Computed values

Task: estimate the PBE+D3(BJ) result for ReWSSe3 (P3m1, No. 156).
Answer: DOS near E_F (about ±0.2 eV) 0.578 states/eV per atom, spin polarisation near the Fermi level 9.70 % and max. atomic spin moment m_s 0.219 μB

As measured, CaTiO3 (perovskite) at ambient pressure has a band gap of 3.5 eV (approximate value).
Q: What does GW (G0W0 from PBE) give for cubic calcium titanate (Pm-3m, No. 221) (at 16 GPa)?
A: The calculated VBM–CBM gap is 3.55 eV.

Task: estimate the PBE result for ordered LiZn0.25Cd0.75As (P-43m, No. 215) (at 6 GPa).
Answer: volume 18.4 Å3/atom

Q: What does PBEsol give for BaPbHf2O6 (P4/mmm)?
A: The minimum optical phonon frequency ω_min at the Γ point (imaginary modes negative) is -75.07 cm^-1, the relative permittivity ε_r (electronic contribution, averaged over directions) is 5.559, the directionally averaged long-wavelength refractive index is 2.358 and the optical birefringence (extraordinary minus ordinary) is -0.025.